NiPd2O3 (Cccm) by r2SCAN+U => magnetization M 0.00 Bohr magnetons per atom
Ga2In2SiTe4 (C2, #5) by r2SCAN+rVV10 => cell volume per atom 31.1 Å^3/atom
BiCoO9Sr2Ti2 (P-3m1, #164) by r2SCAN+rVV10 => formation energy per atom -2.75 eV atom⁻¹
S5Sc7Se3 (R3m, #160) by revTPSS => cell volume per atom 19.4 Å^3/atom